Computed values

Fe9Co2Pt [P4/mmm]
functional: GGA-PBEsol
remark: without LO-TO splitting
highest phonon wavenumber at q = 0 (without LO–TO splitting): 309 1/cm

Li2AgP [Cmcm]
functional: PET-OMAD-S (machine-learned potential)
remark: without LO-TO splitting
highest phonon wavenumber at q = 0 (without LO–TO splitting): 415 1/cm

AgSeO3 [P2_1/m]
functional: SevenNet-0 (machine-learned potential)
remark: without LO-TO splitting
highest phonon wavenumber at q = 0 (without LO–TO splitting): 762 1/cm

Cd3Mg3TeS3Se2 [Cm]
functional: SevenNet-l3i5 (machine-learned potential)
remark: without LO-TO splitting
highest phonon wavenumber at q = 0 (without LO–TO splitting): 313 1/cm

La3Al15Ti5O37 [Cc]
functional: GGA-PBEsol
remark: without LO-TO splitting
highest phonon wavenumber at q = 0 (without LO–TO splitting): 903 1/cm

Hf4Cu3 [I4/mmm]
functional: PET-OMAD-S (machine-learned potential)
remark: without LO-TO splitting
highest phonon wavenumber at q = 0 (without LO–TO splitting): 178 1/cm

HfAu4 [I4/mmm]
functional: SevenNet-l3i5 (machine-learned potential)
remark: without LO-TO splitting
highest phonon wavenumber at q = 0 (without LO–TO splitting): 120 1/cm

Ca3Au2AgTl3 [P-62m]
functional: PET-OMAD-S (machine-learned potential)
remark: without LO-TO splitting
highest phonon wavenumber at q = 0 (without LO–TO splitting): 178 1/cm

Mn2AlPt [P4/mmm]
functional: GGA-PBEsol
remark: not the ground state; without LO-TO splitting
highest phonon wavenumber at q = 0 (without LO–TO splitting): 329 1/cm

Ba4Ge3O10 [I4/mmm]
functional: SevenNet-0 (machine-learned potential)
remark: without LO-TO splitting
highest phonon wavenumber at q = 0 (without LO–TO splitting): 503 1/cm

HfNbMoS6 [R3]
functional: rVV10
remark: not the ground state; without LO-TO splitting
highest phonon wavenumber at q = 0 (without LO–TO splitting): 344 1/cm

Cs2ZrClBr5 [I4mm]
functional: PET-MAD-S 1.6 (machine-learned potential)
remark: without LO-TO splitting
highest phonon wavenumber at q = 0 (without LO–TO splitting): 298 1/cm

CoRuZrSi2 [F222]
functional: PET-OMat-S (machine-learned potential)
remark: without LO-TO splitting
highest phonon wavenumber at q = 0 (without LO–TO splitting): 492 1/cm

HgZn6Te7 [I-4m2]
functional: MACE-MPA-0 (machine-learned potential)
remark: without LO-TO splitting
highest phonon wavenumber at q = 0 (without LO–TO splitting): 178 1/cm

ordered Zn0.5Hg0.5S0.5Se0.5 [P3m1]
functional: PET-OMat-S (machine-learned potential)
remark: without LO-TO splitting
highest phonon wavenumber at q = 0 (without LO–TO splitting): 278 1/cm

Ti6NiBi2 [P-62m]
functional: GGA-PBEsol
remark: without LO-TO splitting
highest phonon wavenumber at q = 0 (without LO–TO splitting): 277 1/cm

TiW8 [I4/mmm]
functional: MACE-MPA-0 (machine-learned potential)
remark: without LO-TO splitting
highest phonon wavenumber at q = 0 (without LO–TO splitting): 285 1/cm

BaPAs [P2_1/m]
functional: PET-MAD-S 1.6 (machine-learned potential)
remark: without LO-TO splitting
highest phonon wavenumber at q = 0 (without LO–TO splitting): 375 1/cm

Co4PtPd3 [R3m]
functional: MACE-MPA-0 (machine-learned potential)
remark: without LO-TO splitting
highest phonon wavenumber at q = 0 (without LO–TO splitting): 250 1/cm

LiPtSn [F-43m]
functional: GGA-PBEsol
remark: without LO-TO splitting
highest phonon wavenumber at q = 0 (without LO–TO splitting): 329 1/cm

Y4NO3 [Pm-3m]
functional: GGA-PBEsol
remark: without LO-TO splitting
highest phonon wavenumber at q = 0 (without LO–TO splitting): 424 1/cm

YTi3N4 [P63/mmc]
functional: GGA-PBEsol
remark: without LO-TO splitting
highest phonon wavenumber at q = 0 (without LO–TO splitting): 610 1/cm

LuInCu2Te4 [P2/m]
functional: PET-OMat-S (machine-learned potential)
remark: without LO-TO splitting
highest phonon wavenumber at q = 0 (without LO–TO splitting): 168 1/cm

Fe5Ni3 [Cmmm]
functional: MACE-MPA-0 (machine-learned potential)
remark: without LO-TO splitting
highest phonon wavenumber at q = 0 (without LO–TO splitting): 236 1/cm